Simulation summary

diffusion of the interstitial H along the Σ3 (112)[1-10] symmetric tilt grain boundary in L12 Al3Sc was studied in PBEsol (remark: not checked against measurements), where its energy change on moving the defect from bulk Al3Sc to the boundary (negative if energetically favourable) equals -0.69 eV.